First-principles data

Q: What does HISS give for interstitial H near the interface of Al2O3 on As-terminated In0.5Ga0.5As(001) (9.2 Å into the In0.5Ga0.5As from interface 1, the upper As-terminated (001) face of In0.5Ga0.5As against Al2O3, bonded to 1 As + 1 In at charge +1, bonded to 1 Ga at charge -1) (remark: one site in one model; shallow levels aren't counted)?
A: The stable charge from the valence band maximum to the conduction band minimum of In₀.₅Ga₀.₅As is 1 e.